Computed values

rev-vdW-DF2 run on the reaction CH2C(O)CHCC* + O* → CHC(O)CHCC* + OH* on Rh(100) (remark: this method missed its lab check; the barrier may be too low, as DFT didn't follow the whole path) finished: activation energy E_a (reference: reactants adsorbed separately) = 1.42 eV
optB88-vdW//rev-vdW-DF2 run on reaction Mo(CH2CHCH2)Cp(CO)2* + H* → MoCp(CO)2* + CH3CHCH2* on Mo(321) precovered with 10.8 H per nm², lateral cell area: 1.67 nm² (remark: the same calculation in rev-vdW-DF2 missed its lab check on clean surfaces' barriers; an adsorbate's ring lies on the surface, and has nearly left its metal; the barrier may be too low, as DFT didn't follow the whole path) finished: activation energy E_a (reference: reactants adsorbed separately) = 0.53 eV
r2SCAN+rVV10//rev-vdW-DF2 run on cyclo[C(CO)CHCHCHCH](ads) + O(ads) → cyclo[C(CO)CCHCHCH](ads) + OH(ads) on Pt(111) (remark: the same calculation in rev-vdW-DF2 missed its lab check) finished: activation energy E_a (reference: reactants adsorbed separately) = 1.63 eV
optB88-vdW//rev-vdW-DF2 run on the reaction Zr(CH3CH(CH2)CH3)Br3* + H* → ZrBr3* + CH3CH(CH3)CH3* on Al-terminated D023-ZrAl3(110) (remark: the same calculation in rev-vdW-DF2 missed its lab check) finished: activation energy E_a (reference: reactants adsorbed separately) = 0.75 eV
optB88-vdW//rev-vdW-DF2 run on the reaction Ir(cod)(Cp)* + O* → Ir(Cp)* + cyclo[CH(O)CH2CH2CHCHCH2CH2CH]* on Ir(100), cod: 1,5-cyclooctadiene (remark: the same calculation in rev-vdW-DF2 missed its lab check; the path may rise further; only an estimate, as no saddle converged) finished: activation energy E_a (reference: reactants adsorbed separately) = 1.77 eV
rev-vdW-DF2 run on MoCl4* + H* -> MoCl3* + HCl* on Mo/Si-terminated tetragonal MoSi2 (110) (remark: this method missed its lab check; the path's real top is probably higher; only an estimate, as no saddle converged) finished: activation energy E_a (reference: reactants adsorbed separately) = 1.85 eV
r2SCAN+rVV10//rev-vdW-DF2 run on reaction Ru(C2H5)Cp(CO)2* + O* → Ru(C2H5)(CO)2* + cyclo[CH(O)CHCHCHCH]* on Ru(10-11) (remark: the same calculation in rev-vdW-DF2 missed its lab check; the saddle is only one stage's, and another may be higher; the barrier may be far too high, as the path may not begin at the reactant's lowest pose; DFT didn't follow the whole path) finished: activation energy E_a (reference: reactants adsorbed separately) = 1.43 eV